At the r2SCAN level, Ca3MgTe4 [I4/mmm] shows a ρ of 4.37 g/cm^3, an E_compound − E_competing phases of 45 meV atom⁻¹ and a cohesion energy of 3.79 eV atom⁻¹.

At the r2SCAN level, hydrogen in an interstitial position in ScNiB4 [Pbam] shows a binding energy of a single interstitial H atom of -1.11 eV, a change in cell volume induced by one extra hydrogen atom of 2.2 Å³ and a net cell magnetic moment change ΔM for one added H atom of 0.00 μ_B.

At the r2SCAN level, the (001) surface of RuRhIr2Pt2 [P2/m] (remark: on (001), next to Pt) shows a r2SCAN H2O(g) dissociative chemisorption barrier of 0.94 eV, a H2O dissociation barrier relative to the adsorbed molecule at the r2SCAN level of 1.21 eV, a r²SCAN transition state energy for dissociative chemisorption of H2O of 0.94 eV and an E_ads(dissociated H2O, adjacent fragments, r2SCAN) of 0.76 eV.

At the r2SCAN level, Ca3ReN3 [P63/m] (remark: the magnetic order is undecided) shows a net magnetization of 0.3 Bohr magnetons per atom.

According to r2SCAN+rVV10, CsAsS3 [Immm] has a formation enthalpy of -0.6 eV atom⁻¹.

At the HSE06 level, Th7Zr3O20 [P-1] shows a calculated band-gap energy of 5.8 eV.

According to PBEsol, Mg2MnTiN4 [P2/m] has a G of 160 GPa and a modulus of elasticity in tension of 381 GPa.

At the r2SCAN level, cesium hexafluorotantalate (CsTaF6) [R-3m] shows a mean surface energy of the equilibrium morphology of 0.11 J m⁻², a flatness of the equilibrium crystal shape of 1, an elongation of the Wulff shape of 1.22 and an E_form (5 nm NP) of -3.515 eV atom⁻¹.

At the r2SCAN+rVV10 level, HgZn3O4 [P21] shows a ρ of 7.40 g/cm^3, an E_compound − E_competing phases of 58 meV atom⁻¹ and a cohesion energy of 3.43 eV atom⁻¹.

At the r2SCANh level, La16TbIr15O48 [P1] (remark: 4f levels left out) shows a calculated band-gap energy of 1.9 eV.

According to r2SCAN, FeCoPt [Imm2] has a ρ of 13.22 g/cm^3, an E_compound − E_competing phases of 65 meV atom⁻¹, a cohesion energy of 5.23 eV atom⁻¹ and a DOS(EF) of 0.45 per eV per atom.

At the HSE06 level, Rb2ZnZrSeS3 [Cm] shows a calculated band-gap energy of 1.9 eV.